Computed values

Compound & Theory & Remark & Result \\
\hline
P21/c NdSe2(100) on F-43m CdSe(110) & r2SCAN+rVV10 & - & ideal work of separation (W$_{sep}$) 0.69 J m-2; shortest distance across the interface 2.72 Å; interface dipole -0.09 eV \\
Ca$_3$WO$_6$(001) [P2$_1$/c] on a BaTiO$_3$(100) [P4mm] substrate & r2SCAN+rVV10 & - & ideal work of separation (W$_{sep}$) 2.97 J m-2; shortest distance across the interface 1.82 Å; interface dipole -1.91 eV \\
LaMg$_2$(110) [Fd$\bar{3}$m] on a Dy$_2$O$_3$(110) [Ia$\bar{3}$] substrate & r2SCAN+rVV10 & this method failed a lab check: work of separation & ideal work of separation (W$_{sep}$) 1.40 J m-2 \\
HfS$_2$(0001) [P$\bar{3}$m1] on an AgGaS$_2$(110) [I$\bar{4}$2d] substrate & r2SCAN+rVV10 & - & ideal work of separation (W$_{sep}$) 0.21 J m-2; shortest distance across the interface 3.27 Å; interface dipole -0.01 eV \\